Calculated properties

Fe$_2$PdPt (Pmmm) by WC → D(E) averaged from about 0.4 eV below to about 0.4 eV above E$_F$ 0.777 states/eV per atom, spin polarization near the Fermi level -50.10 %, largest local spin magnetic moment μ$_{spin}$ 2.990 Bohr magnetons
Si$_3$Ti$_3$V$_2$ (P6$_3$/mcm), -1.5% equibiaxial strain in (10-10) by r2SCAN meta-GGA → D(E) averaged from about 0.4 eV below to about 0.4 eV above E$_F$ 0.602 states/eV per atom, elastic strain energy 6.947 meV/atom, average in-plane stress (tensile positive) -5.306 GPa
Pt3In2 (P63/mmc), -2.25% uniaxial strain along [0001] by revPBE → D(E) averaged from about 0.4 eV below to about 0.4 eV above E$_F$ 0.199 states/eV per atom
ordered Ta$_{0.5}$Nb$_{0.5}$MoNi$_6$ (Pmm2), -0.75% equibiaxial strain in (001) by DFT-LDA → D(E) averaged from about 0.4 eV below to about 0.4 eV above E$_F$ 0.670 states/eV per atom, elastic strain energy 1.896 meV/atom, average in-plane stress (tensile positive) -3.425 GPa